Simulation summary

Calculations on Cs2KCr3Te6 (C2/m) with HSE06 (remark: doubtful: it includes the strain energy of another functional's geometry) yield an energy of mixing from CsCrTe2 and KCrTe2 in the R-3m structure of 8.116 meV/atom.